{"formula": "Sr2AlVO6", "sg": "Fm-3m", "xc": "r²SCAN", "density [g/cm³]": 5.30, "decomposition energy (negative if stable) [meV atom⁻¹]": 78, "cohesive energy per atom [eV per atom]": 6.01}
{"formula": "vanadium fluoride (VF5)", "sg": "No. 79", "xc": "r²SCAN+rVV10", "density [g/cm³]": 3.15, "decomposition energy (negative if stable) [meV atom⁻¹]": 27, "cohesive energy per atom [eV per atom]": 4.48}
{"formula": "MoB2O6", "sg": "C2", "xc": "r²SCAN+U", "density [g/cm³]": 3.65, "decomposition energy (negative if stable) [meV atom⁻¹]": 71}
{"formula": "gold titanium nitride (Au4Ti11N8)", "sg": "No. 166", "xc": "GGA-PBEsol", "density [g/cm³]": 8.88, "decomposition energy (negative if stable) [meV atom⁻¹]": 33, "D(EF) [per eV per atom]": 0.51}
{"formula": "SrHgTe2", "sg": "Pnnm", "xc": "r²SCAN", "density [g/cm³]": 5.82, "decomposition energy (negative if stable) [meV atom⁻¹]": 35, "cohesive energy per atom [eV per atom]": 2.78}
{"formula": "Nb3BiLi3Na9O16", "sg": "No. 160", "xc": "r²SCAN", "density [g/cm³]": 4.29, "decomposition energy (negative if stable) [meV atom⁻¹]": 37, "cohesive energy per atom [eV per atom]": 4.77}
{"formula": "MgZnS2", "sg": "Pna21", "xc": "r²SCAN", "density [g/cm³]": 3.02, "decomposition energy (negative if stable) [meV atom⁻¹]": 23, "cohesive energy per atom [eV per atom]": 3.58}
{"formula": "ordered In0.75Ga0.25N", "sg": "No. 31", "xc": "r²SCAN", "density [g/cm³]": 6.77, "decomposition energy (negative if stable) [meV atom⁻¹]": 15, "cohesive energy per atom [eV per atom]": 3.87}
{"formula": "silver selenide (Ag2Se)", "sg": "No. 14", "xc": "r²SCAN", "density [g/cm³]": 7.86, "decomposition energy (negative if stable) [meV atom⁻¹]": 18, "cohesive energy per atom [eV per atom]": 2.87, "measured": "Ag2Se (P212121): density = 8.216 g/cm³ (288 K), cohesive energy = 2.91 eV per atom (heats of formation)"}
{"formula": "PbBiO2(IO3)", "sg": "Aem2", "xc": "r²SCAN+rVV10", "density [g/cm³]": 7.32, "cohesive energy per atom [eV per atom]": 3.59}
{"formula": "gallium rhodium oxide (GaRhO3)", "sg": "No. 194", "xc": "r²SCAN", "density [g/cm³]": 7.05, "decomposition energy (negative if stable) [meV atom⁻¹]": -12, "cohesive energy per atom [eV per atom]": 4.86}
{"formula": "aluminum niobium oxide (AlNbO3)", "sg": "No. 189", "xc": "r²SCAN", "density [g/cm³]": 5.31, "decomposition energy (negative if stable) [meV atom⁻¹]": 25, "cohesive energy per atom [eV per atom]": 6.63}